{"compound": "wurtzite ZnO", "space_group": "P63mc", "system": "Cu on Zn's site next to Na on Zn's site, charge -1, spin 1/2, about Cs symmetry, nucleus: Zn with 4 O at 1.95 to 1.98 Å, 3.25 Å from the atom with the most spin, mean of 2 alike", "method": "HSE", "remark": "the isotropic part lacks core polarization", "principal ⁶⁷Zn hyperfine value (smallest in size) [MHz]": -1.13, "principal ⁶⁷Zn hyperfine value (middle in size) [MHz]": -1.40, "principal ⁶⁷Zn hyperfine value (largest in size) [MHz]": -1.46}
{"compound": "rutile SnO2", "space_group": "P42/mnm", "system": "Zn on Sn's site, charge -1, spin 1/2, about Cs symmetry, nucleus: Zn with 6 O at 2.01 to 2.28 Å, part of the defect, 2.28 Å from the atom with the most spin", "method": "HSE", "remark": "the isotropic part lacks core polarization", "principal ⁶⁷Zn hyperfine value (smallest in size) [MHz]": -4.22, "principal ⁶⁷Zn hyperfine value (middle in size) [MHz]": -4.52, "principal ⁶⁷Zn hyperfine value (largest in size) [MHz]": -4.96}
{"compound": "corundum (aluminum(III) oxide)", "system": "(Mg(Al) + Zn(Al)) complex, charge -1, spin 1/2, about C1 symmetry, nucleus: Zn with 6 O at 1.92 to 2.13 Å, part of the defect, 2.08 Å from the atom with the most spin", "method": "HSE", "remark": "HSE06, which gave the structure, may spread the hole too far; the isotropic part lacks core polarization", "principal ⁶⁷Zn hyperfine value (smallest in size) [MHz]": -25.3, "principal ⁶⁷Zn hyperfine value (middle in size) [MHz]": -65.0, "principal ⁶⁷Zn hyperfine value (largest in size) [MHz]": -69.4}